{"formula": "trigonal ordered W0.5Mo0.5S1.5Te0.5", "sg": "P3m1, trigonal", "case": "substitutional P impurity at the S site (site 3 of 3), 1 in 12", "xc": "PBE+D3(BJ)", "a-axis lattice constant [Å]": 3.244, "lattice parameter c [Å]": 12.31, "average distance from the dopant site to its 3 nearest neighbors [Å]": 2.444, "volume change per atom [%]": -0.863}
{"formula": "alpha-cristobalite SiO2", "sg": "P41212", "case": "(001) surface, 7.0 Å film", "experiment": "SiO2 (amorphous): ionisation energy = 9.4 eV", "xc": "rev-vdW-DF2", "ionisation energy [eV]": 8.26}
{"formula": "Pt1 S1 Se3 Sn1", "case": "freestanding sheet", "xc": "r2SCAN", "calculated band gap E_g [eV]": 1.01}
{"formula": "A15 Mo3Al", "sg": "Pm-3n, cubic", "case": "neutral Mo vacancy, 32-atom cell", "xc": "PBEsol", "mean outward relaxation of the nearest neighbours around the defect [Å]": -0.009, "maximum host-atom displacement Δr_max [Å]": 0.076}
{"formula": "C54 TiSi2", "sg": "Fddd", "case": "(100) surface, 3.6 Å film", "xc": "PBEsol", "surface energy γ [J/m²]": 2.18}
{"formula": "GaAl4N5", "sg": "C2/m", "xc": "PBE", "average electron effective mass [m0]": 0.40}
{"formula": "tetragonal Ge3 La1 Rh1 (100) surface", "sg": "I4mm, tetragonal", "case": "4.5 Å film", "xc": "PBE", "mean density of states in a window of roughly ±0.2 eV centred on E_F [states/eV per atom]": 0.763}
{"formula": "Y3InP4", "sg": "Pm-3m", "case": "neutral P vacancy (next to 6 Y), 32-atom cell", "xc": "r2SCAN", "mean outward relaxation of the nearest neighbours around the defect [Å]": 0.060, "maximum host-atom displacement Δr_max [Å]": 0.060}
{"formula": "orthorhombic ordered Sn0.25Si0.25Ge0.5 (100) surface", "sg": "Pmn21, orthorhombic", "case": "10.3 Å film, hydrogen-capped", "xc": "MACE-MPA-0 (machine-learned potential)", "γ (relative to bulk and molecular H2) [J/m²]": 0.231}
{"formula": "orthorhombic ordered Mg0.6Zn0.4O (010) surface", "sg": "Immm, orthorhombic", "case": "4.3 Å film", "xc": "r2SCAN", "calculated band gap E_g [eV]": 2.93}
{"formula": "trigonal Mo1 S1 Te1", "sg": "P-3m1, trigonal", "case": "freestanding sheet, 4 layers", "xc": "vdW-DF-cx", "E_vac − E_CBM [eV]": 5.04}
{"formula": "tetragonal PbTiO3", "sg": "P4mm", "case": "Nb substituting for Ti, under +2% of biaxial strain in the (001) plane, 1 in 8", "xc": "r2SCAN", "remark": "doubtful", "net spin magnetisation per cell [μB]": 0.056, "highest spin magnetic moment among all atomic sites [μB]": 0.005}
{"formula": "trigonal Mo1 N2 Ta1 (10-10) surface", "sg": "P-3m1, trigonal", "case": "9.9 Å film", "xc": "PBEsol", "remark": "doubtful: it includes the strain energy of another functional's geometry", "surface energy γ [J/m²]": 2.30}
{"formula": "rocksalt SnAs", "sg": "Fm-3m, cubic", "xc": "LDA", "mean density of states in a window of roughly ±0.4 eV centred on E_F [states/eV per atom]": 0.393}
{"formula": "orthorhombic Ca1 O6 Pb1 Zr2", "sg": "Pmm2, orthorhombic", "xc": "WC", "formation energy [eV atom⁻¹]": -2.90}
{"formula": "As1 Br1 Zn2", "case": "freestanding sheet", "xc": "PBE", "remark": "doubtful", "ionisation energy [eV]": 4.19}